Simulation summary

Compound  Symmetry  Case  Functional  Remark  Result
TlAlPo2  I4/mcm  (101) surface, 8.1 Å film  PBEsol  -  E_surf 0.39 J/m^2
Al4As6BIn  P3m1  point defect Ge_As (site 4 of 6), 1 in 24  r2SCAN  doubtful: the moment doesn't fit the electron count, so bands are partly filled on this k-mesh  net magnetic moment of the simulation cell (spin only) 0.556 Bohr magnetons; largest single-site spin moment (m_max) 0.035 Bohr magnetons
MgCdZnHgS4  I-4  -  r2SCAN  -  G_VRH 21.10 GPa; E_VRH 57.04 GPa; maximum zone-centre vibrational frequency of the computational cell 351.9 cm⁻¹; Poisson's ratio (Voigt–Reuss–Hill average) 0.352; isotropic aggregate V_P 4.409 km s⁻¹; polycrystalline transverse sound velocity 2.109 km s⁻¹
Cl6PoRb2(101)  I4/m  6.0 Å film  HSE06  -  E_surf 0.04 J/m^2
MgSe2Te2Zn3  P3m1  point defect Sb_Zn (next to 1 Se and 3 Te), 1 in 12  DD-RSH-CAM  doubtful  calculated max. energy gap near E_F 0.829 eV; net magnetic moment of the simulation cell (spin only) 0.999 Bohr magnetons; largest single-site spin moment (m_max) 0.385 Bohr magnetons
Al2Ga2N3P  Pm  -  r2SCAN  -  volume per atom 12.9 A^3/atom
KInW2O8  P-3m1  neutral K interstitial, 36-atom cell  CAM-B3LYP  -  net magnetic moment of the simulation cell (spin only) 1 Bohr magnetons; largest single-site spin moment (m_max) 0.060 Bohr magnetons
In2GaP2As  Cm  Pb substituting for In (next to 1 As and 3 P), 1 in 12  HSE06  doubtful: it includes the strain energy of another functional's geometry  energy of substitution 1.83 eV
Au4CaPt2  I4/mmm  -  PBEsol  -  elastic modulus C33 253.1 GPa; elastic modulus C44 35.48 GPa; maximum zone-centre vibrational frequency of the computational cell 193.7 cm⁻¹; Poisson's ratio (Voigt–Reuss–Hill average) 0.373; isotropic aggregate V_P 3.657 km s⁻¹; polycrystalline transverse sound velocity 1.645 km s⁻¹
V5W2Cr  I4/mmm  -  HISS  -  density of states N(E) averaged over approximately E_F ± 0.2 eV 0.813 states/eV per atom
CdLa3Pt4Zn3  Cm  -  r2SCAN  -  volume per atom 21.1 A^3/atom
AlCo3Zr2(10-10)  P63/mmc  8.7 Å film  PBEsol  -  density of states N(E) averaged over approximately E_F ± 0.2 eV 1.099 states/eV per atom
Co6FeNiPd2  Amm2  -  PBEsol  -  avg. distance from Fe to its 10 NNs 2.516 angstrom
MnO5SiZn  P-1  neutral point defect Mn_Zn, 32-atom cell  HSE06  not the ground state  calculated max. energy gap near E_F 2.122 eV; calculated HOMO-LUMO gap 2.122 eV; net magnetic moment of the simulation cell (spin only) 17 Bohr magnetons; largest single-site spin moment (m_max) 4.253 Bohr magnetons
Cl3HMn  P-1  two-dimensional structure, 2 layers  r²SCAN+rVV10  not the ground state  calculated energy band gap 2.90 eV
BaAu3Ge  I4mm  -  r²SCAN+SOC  -  density of states N(E) averaged over approximately E_F ± 0.2 eV 0.402 states/eV per atom
CaZnAsH  R-3m  neutral H vacancy, 56-atom cell  HSE06  -  calculated max. energy gap near E_F 0.676 eV; calculated HOMO-LUMO gap 0.676 eV; net magnetic moment of the simulation cell (spin only) 1 Bohr magnetons; largest single-site spin moment (m_max) 0.114 Bohr magnetons
Cl6MgMn2  C2/m  neutral point defect Cu_i, 36-atom cell, from the pure elements  optB88-vdW  not the ground state; doubtful: it includes the strain energy of another functional's geometry  E_f 2.25 eV
Fe4Ni5Pd4  I4/m  -  PBEsol  -  bulk elastic modulus 204 GPa
At2Cd  R-3m  -  MGGAC  -  electron effective mass m* 0.40 m₀
Co4IrNi3(11-20)  P3m1  6.3 Å film  PBEsol  -  density of states N(E) averaged over approximately E_F ± 0.2 eV 1.346 states/eV per atom; spin polarisation near the Fermi level -56.05 %; largest single-site spin moment (m_max) 1.943 Bohr magnetons
InMgSr3(001)  Cmcm  11.5 Å film  HSE06  -  electron work function 2.85 eV
Pd5Ag4Zn  P4/mmm  (110) surface, 6.0 Å film  rev-vdW-DF2  -  density of states N(E) averaged over approximately E_F ± 0.2 eV 0.585 states/eV per atom
In3Pt2Sr  Cmcm  -  PBEsol  -  Debye temperature from elastic wave velocities 212.1 K
Ge2MgSrZn(100)  I-4m2  8.8 Å film  PBEsol  -  E_surf 0.89 J/m^2
CaSn2Te3(10-10)  P-3m1  3.9 Å film  HSE06  -  average nearest-neighbor distance 2.859 angstrom; extent of the slab's atomic coordinates along the surface normal 2.124 angstrom; closest atom–atom distance 2.760 angstrom
HfMo2S6  P-31m  -  HSE06+D3(BJ)  doubtful: it includes the strain energy of another functional's geometry  enthalpy of formation -0.98 eV atom⁻¹
Ti2Co2Cu  P4/mbm  (100) surface, 10.0 Å film  HSE06  -  calculated energy band gap 0.00 eV
AlC2Nb4P(11-20)  P-6m2  6.4 Å film  BEEF-vdW  doubtful: it includes the strain energy of another functional's geometry  E_surf 2.55 J/m^2
B2O6U  C2  -  HSE06+D3(BJ)  -  calculated energy band gap 4.78 eV
CaGaRhSr  -  (11-20) slab, about 11 Å thick (on the ordered crystal's own axes)  PBEsol  -  density of states N(E) averaged over approximately E_F ± 0.2 eV 0.669 states/eV per atom
CCaFO3Rb  P-6m2  -  r²SCAN+D3(BJ)-ATM  doubtful  harmonic mean of the directional hole effective masses 1.590 m₀